According to DFT-r2SCAN, FeAl2Si [P6_3/mmc] has a theoretical band gap of 0.00 eV. At the DFT-HSE06 level, CsMg2RhSb3O11(OH) [P-1] shows a theoretical band gap of 3.02 eV. According to DFT-HSE06, PbS3 [P-421m] has a theoretical band gap of 1.14 eV. According to DFT-r2SCAN, Li4Sc3Zr7Ir8Cu3Sn6Sb4 [P2] has a theoretical band gap of 0.60 eV. At the DD-r2SCANH with spin-orbit coupling level, MgCdTe2 [Cmmm] shows a theoretical band gap of 2.63 eV. According to r2SCANh, Pb8Ti15TcO39N [Cm] has a theoretical band gap of 2.16 eV. At the DFT-r2SCAN level, MgTi3C2N2 [P6_3/mmc] (NSP calculation) shows a theoretical band gap of 0.00 eV. According to DFT-r2SCAN, Sc6Hf4C8Bi [R-3m] has a theoretical band gap of 0.00 eV. At the DFT-r2SCAN level, RaSnO3 [Pm-3m] shows a theoretical band gap of 1.04 eV. At the DFT-HSE06 level, ordered CaHf0.5Zr0.5O3 [P2_1/c] shows a theoretical band gap of 5.88 eV. At the DFT-r2SCAN level, Al3O4 [C2] shows a theoretical band gap of 0.61 eV. At the DFT-HSE06 level, sodium peroxide [I4_1/acd] shows a theoretical band gap of 4.56 eV. According to DFT-HSE06, Cu2ThTi2O7 [P4_22_12] has a theoretical band gap of 1.99 eV. At the DFT-r2SCAN level, Ti4Ta2InC4Sb2 [P3m1] (NSP calculation) shows a theoretical band gap of 0.00 eV. According to DFT-HSE06, BiHf7Si7BO32 [Pmm2] has a theoretical band gap of 2.43 eV. According to G0W0 with spin-orbit coupling, GeAs2O7 [P2_1] has a theoretical band gap of 5.94 eV. At the HSE06+D3 level, AgHg2InTe4 [I-42m] shows a theoretical band gap of 0.58 eV. At the r2SCAN+rVV10 level, CuAl3PN5 [C2221] shows a theoretical band gap of 1.97 eV. According to DFT-HSE06, Ge11Si6 [R-3m] has a theoretical band gap of 1.65 eV. According to DFT-PBEsol, Hf2Ti4HgC4Cl3 [P-3m1] has a theoretical band gap of 0.00 eV. According to DFT-r2SCAN, Ca2AuSi3 [Fmmm] has a theoretical band gap of 0.00 eV. According to r2SCAN+rVV10, SnTaS2 [R-3m] has a theoretical band gap of 0.00 eV. When SnTaS2 (P63/mmc) is measured, the band gap is 0 eV (a metal, no gap). According to HSE06 with spin-orbit coupling, Pb3SnTe4 [Pmm2] has a theoretical band gap of 0.00 eV. According to DFT-r2SCAN, Au4Ge3P5 [P1] has a theoretical band gap of 0.00 eV. According to DFT-HSE06, HgZn2BeO4 [Pmn2_1] has a theoretical band gap of 2.04 eV. At the DFT-r2SCAN level, Sm2TaC2N [P-3m1] (remark: 4f levels left out) shows a theoretical band gap of 0.00 eV. According to B3LYP, Ca15Sn16RuO48 [R3] has a theoretical band gap of 2.64 eV. At the DFT-HSE06 level, Be2B2O5 [P21] shows a theoretical band gap of 10.05 eV. At the r2SCANh level, ordered In0.5Al1.5O3 [R3] shows a theoretical band gap of 5.47 eV. At the DFT-r2SCAN level, Fe5Pt4 [C2/m] shows a theoretical band gap of 0.00 eV. At the DFT-r2SCAN level, Ba8PdTa16O24(PO3)(PO4)15 [R3] shows a theoretical band gap of 1.68 eV. At the DFT-r2SCAN level, LiEr3Ir2 [P-3m1] (remark: 4f levels left out) shows a theoretical band gap of 0.00 eV.